Calculated properties

We ran DFT-r2SCAN on Au₂SbAsTe₂ [#14] and found that its formation enthalpy is -0.1 eV/atom.

When orthorhombic perovskite calcium iridate is calculated with DFT-r2SCAN, the modulus of elasticity in shear is 72 GPa and the elastic modulus (E) is 191 GPa.